Calculated properties

Formula	Symmetry	Case	Functional	DOS within ~0.4 eV of EF [states/eV per atom]	Spin polarisation in the vicinity of the Fermi level [%]	Total spin moment ms of the cell [μ_B]	Largest on-site spin moment [μ_B]
Fr2RuF6	P-3m1	neutral Ru interstitial, 27-atom cell	HSE06	0.158	-74.78	4	1.368